According to r2SCAN+rVV10, tetragonal (P42/nmc) HfO₂ co-doped with 3.12 at.% La and 3.12 at.% V (cation basis) (0 GPa, Hf₃₀LaVO₆₄ quasirandom supercell, single configuration) (remark: not checked against measurements; the tetragonal cell is distorted, and is tetragonal only on average) has a shortest pseudocubic lattice parameter of 5.069 Å, a bpc (apc ≤ bpc ≤ cpc) of 5.077 Å and a largest of the three pseudocubic cell lengths of 5.216 Å.
At the LAK ΔSCF on r2SCAN geometries level, an In atom (with a share of the trapped electrons; neighbours O at 2.05, 2.13, 2.14 and 2.35 Å; nearest metal Ga at 3.27 Å; 1.92 Å from the defect) at an O vacancy (charge 0; the missing O was bonded to 2 In and 1 Ga; nearest metals In at 1.9 Å, In at 2.1 Å, Ga at 2.2 Å, In at 3.6 Å and In at 3.6 Å) in amorphous In-Ga oxide (In:Ga = 2:1) (remark: not checked against measurements; a learned potential made the glass; it may ionize in a larger cell) shows an In 3d core-level binding energy shift relative to the In average in the defect-free film of -0.88 eV.
At the r2SCAN+rVV10 on r2SCAN geometries level, the recoil ejection of HfF4 from the surface of rearranged form of amorphous HfO2 with F, then modified (O replaced by 2 F: 2.5 per nm²) (kick along the outward normal to the group HfF4 as a whole with ligands that it shared with its neighbours, which has 1 Hf-F, 1 Hf-O and 3 F-Hf bonds to the surface and whose Hf lies 1.86 Å below the highest atom, 1.19 nm² cell at 0 K) (remark: not checked against measurements; a learned potential made the glass) shows a single-point removal energy of neutral HfF₄ with no geometry optimization of 12.04 eV.
At the HSE06-D3(BJ) on r2SCAN+rVV10 geometries level, a bilayer of ZrSSe (S-Zr-Se from the bottom) on SnSe2 sliding from AbC AbC to AbC BcA stacking (sites lettered from the bottom, anions in capitals, strained to a common lattice) (remark: not checked against measurements) shows a change in the vacuum-to-vacuum electric potential difference, top minus bottom of 1.6 mV and a 2D ferroelectric polarization (half the magnitude of the out-of-plane dipole change per area on switching) of 0.007 pC/m.
According to HSE06 on r2SCAN geometries, an O atom (bonded to 1 Ga and 2 Zn; 3.34 Å from the defect) at an O vacancy (charge 0; the missing O was bonded to 4 Zn; nearest metals Zn at 1.5 Å, Zn at 1.6 Å, Zn at 1.7 Å, Zn at 2.9 Å and Zn at 3.2 Å) in amorphous mixed oxide of indium, gallium and zinc in the atomic proportions 5:1:6 (remark: such values missed their lab check; a learned potential made the glass) has a ¹⁷O C_Q of 5.40 MHz.
According to ωB97X-V, gaseous MoH(HCOO)(CO)3 has a dipole moment of 2.15 D.
According to RPBE on rescaled r2SCAN geometries, one Br atom captured by the C monovacancy in TaC (space group Fm3̄m) (Br coordinated by 6 Ta and 12 C, vacancy formation energy included, Br referenced to Br₂ gas and removed C to elemental C) (remark: not checked against measurements) has a solution energy without ZPE correction of 5.78 eV and a solution energy E_sol with r²SCAN ZPE of 5.82 eV.
According to LAK on r2SCAN geometries, P4̅m2 InAlP₂ with C at 3.4×10²⁰ cm⁻³ on 1.56% of P sites (ordered alloy, neutral dopants in a periodic supercell, undoped r2SCAN lattice parameters, without SOC) (remark: the same calculation in HSE06 missed its lab check) has a calculated energy gap change of the dopant-free host with an equal number of holes in a homogeneous neutralizing background of 0.013 eV, an optical effective mass of the undoped host with the same number of holes in a jellium background of 0.637 mₑ and a ħω_p (unscreened, undoped host with jellium background, equal hole density) of 0.858 eV.
At the HSE06 hybrid DFT level, N on O's site next to N on O's site in rutile GeO2 (space group P42/mnm) (in its lowest form at each charge) (remark: not checked against measurements) shows an Ω_rel for q = -1 with EF at the valence-band maximum of 5.0 Å^3 and a V_rel (q = -1, EF = CBM) of -3.5 Å^3.
At the B3LYP-D4/C-PCM level, the second transition state in the aqueous cleavage of the Si-N bond of Si(NHSiH3)(NH2)2-NHSiH3 (a cluster model of silicon nitride) by H2F3⁻ (3 further explicit waters, etchant at 1 mol/L, associative path; at this point: 2 H transfers) shows a Si–N_LG distance (LG: leaving group) of 1.726 Å and a magnitude of the imaginary frequency ν‡ of 1015 cm⁻¹.
At the optB88-vdW//rev-vdW-DF2 level, the reaction 13 Al(CH3CH(CH2)CH3)3(g) + 9 Cu(P(CH3)3)(acac)(g) → Cu9Al4(s) + 9 Al(CH3CH(CH2)CH3)2(acac)(g) + 21 CH3C(CH2)CH3(g) + 9 P(CH3)3(g) + 21/2 H2(g) (acac: acetylacetonate) (remark: this method missed its lab check, putting depositions too far uphill) shows an electronic reaction energy ΔEr of -8.71 eV, a ΔG_rxn (200 °C, each gas at 1 bar) of -29.54 eV, a ΔG_rxn (300 °C, each gas at 1 bar) of -33.20 eV and a ΔG_rxn (400 °C, each gas at 1 bar) of -36.87 eV.
According to rev-vdW-DF2, CpH adsorbed on Al/Cu-terminated η2-CuAl(001) (axes b < c < a) has a d_min(C–Al), adsorbate C to surface Al of 2.08 Å and a maximum C-C bond length within the adsorbate of 1.56 Å.
At the HSE06 hybrid DFT level, Be on Ga's site next to Ti on Ga's site in β-Ga2O3 (space group C2/m) (in its lowest form at each charge) (remark: not checked against measurements) shows a relaxation volume in charge state 0 of -6.6 Å^3, a strain derivative of the formation energy in charge state 0 under tensile biaxial strain in the (001) plane of 128 meV/% and a strain coefficient of the formation energy for uniaxial stress along [100], tension positive, charge state q = 0 of 19 meV/%.
At the LAK on r2SCAN geometries level, an O atom (bonded to 2 In and 1 Ga at 1.81 to 2.24 Å) in amorphous mixed oxide of indium, gallium and zinc in the atomic proportions 5:1:3 (quenched structure 5, no defects) (remark: such values missed their lab check; a learned potential made the glass; the sign means little, as η is near 1) shows a ¹⁷O C_Q of -2.59 MHz.
According to r2SCAN+rVV10, BCl₃ adsorbed on amorphous Si₃N₄ with 4.3 F and 4.3 NH per nm² (associative (non-dissociative) adsorption at 0.86 nm⁻²) (remark: one small patch, and a learned potential made the glass; the surface is metastable, as it has a lower form) has a surface deformation energy of 0.60 eV, an E_def(adsorbate) of 1.30 eV, an interaction term of the adsorption energy, with adsorbate and surface in their deformed geometries of -2.93 eV, a nonlocal dispersion contribution to the adsorption energy of -0.35 eV, a change in zero-point energy upon adsorption of 0.03 eV and a highest harmonic wavenumber of the adsorbate of 894 cm⁻¹.
At the r2SCAN+rVV10 level, Ce-doped antipolar orthorhombic Pbca Hf₀.₅Zr₀.₅O₂ with 6.25% of the cation sites occupied by Ce (coherent with the (001) plane of the polar phase at +3% biaxial strain, in its own most stable orientation, one SQS supercell (Hf₁₅Zr₁₅Ce₂O₆₄)) shows an effective coordination number of O of 3.4 and an average bond distance of O to its bonded neighbors of 2.168 Å.